Simulation summary

Formula; Case; Method; Remark; Coadsorption energy of the two molecules before reaction (negative = bound) [eV]
hydroxylated α-quartz SiO2(0001) with 9.7 geminal silanols per nm²; etch step (*O)2Si(OH)2 + HCl(g) + H2O(g) → (*O)2SiCl(OH) + H2O(g) + H2O(g) (HCl replacing OH, with H2O as the proton's relay), lateral cell area of 1.44 nm²; ωB97M-V//r2SCAN+rVV10 with a CCSD(T) cluster correction; "not checked against measurements; a proton is already shared or passed in the adsorbed state"; -0.59